Computed values

With GGA-PBEsol, we obtain for La on Ga's site in wurtzite GaN [P63mc] (charge +1, 1 unpaired electron) (remark: rough, as its electronic state depends on the k-points) a shortest La–N interatomic distance of 2.26 Å, a La–N distance (2nd to 3rd nearest N atoms) of 2.26 Å and a d(La–N) for the 4th nearest N atom of 2.29 Å.

With HSE, we obtain for Hf_Al-Hf_Al in theta-Al2O3 (charge +1, spin 1/2, on the Al site with 6 O at a mean 1.93 Å and the Al site with 6 O at a mean 1.93 Å, about Cs symmetry, nucleus: Al with 4 O at 1.74 to 1.78 Å, 3.25 Å from the atom with the most spin, mean of 2 alike) an aluminum-27 nuclear quadrupole coupling eQV_zz/h of 4.92 MHz, a η_Q of 0.60, an atomic spin population (Voronoi partitioning) of 0.003 electrons, a s-orbital spin population in the atom's PAW sphere of 0.001 electrons, a p-orbital spin population in the atom's PAW sphere of 0.001 electrons and a d-orbital spin population in the atom's PAW sphere of 0.001 electrons.